Within r2SCAN+rVV10, a free-standing (001) film of 6 cation layers cut from polar orthorhombic (Pca21) HfO2 (polar axis c, 1×2 cell, with 2 × (OH⁻ added on the positive face and H⁺ added on the negative face) per 52 Å² cell) (remark: not checked against measurements) is found to have an ECoN in cation layer 1 (numbered from the positive face of the polarization) of 5.5, an ECoN in cation layer 2 (numbered from the positive face of the polarization) of 6.8, an ECoN in cation layer 3 (numbered from the positive face of the polarization) of 6.8, an ECoN in cation layer 4 (numbered from the positive face of the polarization) of 6.8, an ECoN in cation layer 5 (numbered from the positive face of the polarization) of 6.7 and an ECoN in cation layer 6 (numbered from the positive face of the polarization) of 5.4.

a substrate-free ZrO2 film 6 cation layers thick, cut parallel to the (001) plane of the tetragonal P42/nmc crystal (indices referred to a 3.6 × 3.6 × 5.2 Å cell, in-plane lattice parameters optimized, as-cut areas used, clean surfaces) was studied in r2SCAN+rVV10 (remark: not checked against measurements; the film left that phase as it relaxed, and what it became depends on the search), where its effective coordination number (ECN) in cation layer 1 from the surface, top and bottom averaged equals 5.1, its effective coordination number (ECN) in cation layer 2 from the surface, top and bottom averaged equals 6.2 and its effective coordination number (ECN) in cation layer 3 from the surface, top and bottom averaged equals 6.6.